DFT results

an M-phase (P21/c) Hf₀.₅Zr₀.₅O₂ (100) film with 12 layers of metal ions and vacuum on both sides (alternately stacked hafnium and zirconium planes, uncoated) was studied in r²SCAN+rVV10 (remark: not checked against measurements), where its mean bond length of O bound to 2 cations (at the surface) equals 1.97 Å, its mean Bader charge of O bound to 2 cations (at the surface) equals -1.21 e, its mean bond length of O bound to 4 cations (at the surface) equals 2.24 Å and its mean Bader charge of O bound to 4 cations (at the surface) equals -1.38 e. Within r²SCAN+rVV10, a free-standing (110) film of 4 cation layers cut from tetragonal (P42/nmc) ZrO2 (indexed on a 3.6 × 3.6 × 5.2 Å cell, bare, held to its symmetry) (remark: not checked against measurements; keeps its phase only while its symmetry is held) is found to have a mean bond length of O bound to 2 cations (at the surface) of 2.05 Å, a mean Bader charge of O bound to 2 cations (at the surface) of -1.27 e, a mean bond length of O bound to 3 cations (at the surface) of 2.14 Å and a mean Bader charge of O bound to 3 cations (at the surface) of -1.35 e. Within r²SCAN+rVV10, an unsupported 8-cation-layer (011) slab cleaved from ferroelectric o-HfO₂ (Pca21) (polarization along c, 1 NH₂⁻ adsorbed on the positive surface and 1 H⁺ on the negative surface per 37 Å² cell) (remark: not checked against measurements) is found to have a mean bond length of O bound to 2 cations (at the polarization's negative face) of 2.05 Å, a mean Bader charge of O bound to 2 cations (at the polarization's negative face) of -1.31 e, a mean bond length of O bound to 3 cations (at the polarization's negative face) of 2.11 Å, a mean Bader charge of O bound to 3 cations (at the polarization's negative face) of -1.31 e, a mean bond length of OH bound to 2 cations (at the polarization's negative face) of 2.19 Å and a mean Bader charge of OH bound to 2 cations (at the polarization's negative face) of -0.71 e.